Simulation summary

Within r²SCAN, TiNb2MoAs4 (Pm, monoclinic) is found to have a net moment of 0.0 μB/atom.
Cr2Se3S (Pm, monoclinic) was studied in r2SCAN+rVV10, where its energy of formation equals -0.7 eV/atom.